Calculations on a (111) film of IrSi2 (about 10 Å thick) with r2SCAN yield an electronic DOS in a window of about ±0.2 eV centered on the Fermi energy of 0.550 states/eV per atom.
Calculations on nickel diantimonide (NiSb$_{2}$) in #58 with r2SCAN yield an electronic DOS in a window of about ±0.2 eV centered on the Fermi energy of 0.400 states/eV per atom.
Calculations on the (110) surface of LiAg2Ga in Fm-3m (9.0 Å film) with PBEsol (remark: doubtful) yield an electronic DOS in a window of about ±0.2 eV centered on the Fermi energy of 0.269 states/eV per atom.
Calculations on a film, in (100) orientation, of titanium monosilicide (TiSi) (≈10-Å-thick layer) with PBE yield an electronic DOS in a window of about ±0.2 eV centered on the Fermi energy of 0.582 states/eV per atom.